Computed values

compound	symmetry	system	method	remark	defect formation energy [eV]
YbZn11	I41/amd	neutral Yb-on-Zn antisite (site 1 of 3), 24-atom cell, Yb-rich	DFT-r2SCAN	doubtful	-0.03